DFT results

When Mo substituting for V in VSe in Cmcm (1 in 16) is calculated with HSE06, the calculated gap between filled and empty levels is 1.330 eV, the net spin moment of the cell is 1 μB and the largest spin moment on one atom is 2.567 μB.
When sulfur at the iodine position (SI) in BaTeI in C2/m, #12 (1 in 10) is calculated with GGA-PBEsol, the calculated gap between filled and empty levels is 0.000 eV.
When neutral niobium on the magnesium site (NbMg) in GaOsNbMg in F-43m, #216 (32-atom cell) is calculated with DD-RSH-CAM, the calculated gap between filled and empty levels is 0.000 eV.
We ran HSE06 on TaP in I4_1md, #109 and found that its calculated gap between filled and empty levels is 0.034 eV.
When a neutral O vacancy (next to 1 Ca and 5 Mg) in CaMg6VO8 in P4/mmm (32-atom cell) is calculated with HSE06, the calculated gap between filled and empty levels is 2.550 eV, the net spin moment of the cell is 6 μB and the largest spin moment on one atom is 2.397 μB.
We ran r2SCAN+D3(BJ) on a neutral vacancy on the arsenic sublattice (VAs) (site 4 of 5) in Al2B4PAs5 in Cm, #8 (36-atom cell) and found that its calculated gap between filled and empty levels is 0.000 eV.
We ran LDA on Ag2TeS in Pc and found that its calculated gap between filled and empty levels is 0.000 eV.
We ran vdW-DF-cx on antimony at the tin position (SbSn) (next to 2 S and 4 Se) in Sn2Pb3S4Se in I4mm, #107 (1 in 10) and found that its calculated gap between filled and empty levels is 0.000 eV.